Simulation summary

| formula | symmetry | system | theory | d_NN(Y) in the bulk [Å] | Löwdin partial charge of Y in bulk material [e] |
|---|---|---|---|---|---|
| cubic Al | Fm-3m, cubic | substitutional Y on the Al site at the 1/2⟨110⟩ 60° dislocation, slip vector 1/2⟨110⟩ on (111), line sense along ⟨110⟩, one defect per 8.5 Å of dislocation length | PBEsol | 2.91 | -0.08 |